Computed values

1. MgMoF₆ [C2/m], ultrathin sheet, 2L: HSE03 conduction band minimum below the vacuum level 5.6 eV
2. Ru₂Al₃ [I4/mmm], substitutional vanadium impurity at the Ru site, 1/10 substitution: HSE average DOS within approximately ±0.4 eV of the Fermi level 0.188 states/eV per atom, spin polarization near EF -6.38 %, cell spin magnetic moment 1.423 μB, maximum local spin moment 1.501 μB